Crystal & Space group & Case & Method & Remark & Formation enthalpy [eV] \\
\hline
Mg$_{2}$AgZn & Fm-3m & neutral Mg on the Ag site, 32 atoms per supercell, pure elements as reference & PBE+D3(BJ) & doubtful: it includes the strain energy of another functional's geometry & 0.60 \\